First-principles data

r2SCAN+U run on Ag3NpI2Br6 in C2/m finished: Bader volume averaged over Ag sites = 20.2 Å³, Bader volume averaged over Np sites = 19.7 Å³, Bader volume averaged over I sites = 42.5 Å³, Bader volume averaged over Br sites = 35.9 Å³
r2SCAN+rVV10 run on RbPaCl14 in P1 finished: Bader volume averaged over Rb sites = 28.9 Å³, Bader volume averaged over Pa sites = 17.5 Å³, Bader volume averaged over Cl sites = 29.6 Å³
r²SCAN run on Mg3Ge2 in P4_32_12 finished: Bader volume averaged over Mg sites = 7.3 Å³, Bader volume averaged over Ge sites = 38.2 Å³
r2SCAN+rVV10 run on molybdenum ditelluride in P2_1/m finished: Bader volume averaged over Mo sites = 15.4 Å³, Bader volume averaged over Te sites = 31.4 Å³
r2SCAN+rVV10 run on C12H13Cl3N4O in P-1 finished: Bader volume averaged over C sites = 9.4 Å³, Bader volume averaged over H sites = 5.9 Å³, Bader volume averaged over O sites = 17.2 Å³, Bader volume averaged over N sites = 12.6 Å³, Bader volume averaged over Cl sites = 29.7 Å³
r²SCAN run on Fe7Sn8 in P2/m finished: Bader volume averaged over Fe sites = 13.7 Å³, Bader volume averaged over Sn sites = 22.6 Å³
r²SCAN run on Sc6HfS8 in Fm-3m finished: Bader volume averaged over Sc sites = 10.5 Å³, Bader volume averaged over Hf sites = 13.1 Å³, Bader volume averaged over S sites = 25.3 Å³
r²SCAN run on BaNd2Ti3O10 in Cmcm finished: Bader volume averaged over Ba sites = 25.0 Å³, Bader volume averaged over Nd sites = 15.7 Å³, Bader volume averaged over Ti sites = 6.9 Å³, Bader volume averaged over O sites = 13.3 Å³
r²SCAN run on NiFeTe3 in P-6c2 finished: Bader volume averaged over Ni sites = 12.0 Å³, Bader volume averaged over Fe sites = 12.4 Å³, Bader volume averaged over Te sites = 28.7 Å³
r²SCAN run on Zr4AuGaC2 in P-6m2 finished: Bader volume averaged over Zr sites = 13.7 Å³, Bader volume averaged over Au sites = 26.4 Å³, Bader volume averaged over Ga sites = 25.2 Å³, Bader volume averaged over C sites = 14.7 Å³
r²SCAN run on Zr3Ru2Si4 in C2/m finished: Bader volume averaged over Zr sites = 14.1 Å³, Bader volume averaged over Ru sites = 19.3 Å³, Bader volume averaged over Si sites = 16.7 Å³
r²SCAN run on Ca2Ag7 in Cmcm finished: Bader volume averaged over Ca sites = 14.5 Å³, Bader volume averaged over Ag sites = 22.2 Å³
r²SCAN run on PuAu2Si2 in I4/mmm finished: Bader volume averaged over Pu sites = 20.9 Å³, Bader volume averaged over Au sites = 21.1 Å³, Bader volume averaged over Si sites = 15.2 Å³
r2SCAN+U run on AmV(PO4)2 in C2/m finished: Bader volume averaged over Am sites = 18.3 Å³, Bader volume averaged over V sites = 8.0 Å³, Bader volume averaged over P sites = 2.8 Å³, Bader volume averaged over O sites = 14.4 Å³
r²SCAN run on Ta3Mn8Al in P3m1 finished: Bader volume averaged over Ta sites = 16.0 Å³, Bader volume averaged over Mn sites = 13.2 Å³, Bader volume averaged over Al sites = 10.9 Å³
r²SCAN run on ScZrGe2 in Amm2 finished: Bader volume averaged over Sc sites = 11.6 Å³, Bader volume averaged over Zr sites = 16.0 Å³, Bader volume averaged over Ge sites = 24.0 Å³
r²SCAN run on Ce2Cr2Si2C in C2/m finished: Bader volume averaged over Ce sites = 20.4 Å³, Bader volume averaged over Cr sites = 13.0 Å³, Bader volume averaged over Si sites = 22.3 Å³, Bader volume averaged over C sites = 14.6 Å³
r²SCAN run on Na2HoMoO4(PO4) in Ibca finished: Bader volume averaged over Na sites = 9.8 Å³, Bader volume averaged over Ho sites = 12.2 Å³, Bader volume averaged over Mo sites = 11.2 Å³, Bader volume averaged over P sites = 2.7 Å³, Bader volume averaged over O sites = 17.2 Å³
r²SCAN run on YPd3Au4 in Immm finished: Bader volume averaged over Y sites = 13.0 Å³, Bader volume averaged over Pd sites = 17.3 Å³, Bader volume averaged over Au sites = 18.6 Å³
r²SCAN run on Rb2AgHg in P2_1/m finished: Bader volume averaged over Rb sites = 35.9 Å³, Bader volume averaged over Ag sites = 47.0 Å³, Bader volume averaged over Hg sites = 48.3 Å³
r²SCAN run on HfZr5Al3 in P63/mcm finished: Bader volume averaged over Hf sites = 19.9 Å³, Bader volume averaged over Zr sites = 18.7 Å³, Bader volume averaged over Al sites = 23.4 Å³
r2SCAN+rVV10 run on C13H14N2O6S in P-1 finished: Bader volume averaged over C sites = 9.7 Å³, Bader volume averaged over H sites = 4.2 Å³, Bader volume averaged over O sites = 16.6 Å³, Bader volume averaged over N sites = 12.9 Å³, Bader volume averaged over S sites = 5.1 Å³
r2SCAN+U run on manganese chromate in P2/c finished: Bader volume averaged over Mn sites = 6.7 Å³, Bader volume averaged over Cr sites = 6.7 Å³, Bader volume averaged over O sites = 10.6 Å³
r²SCAN run on B8O in P2_1/m finished: Bader volume averaged over B sites = 6.9 Å³, Bader volume averaged over O sites = 11.2 Å³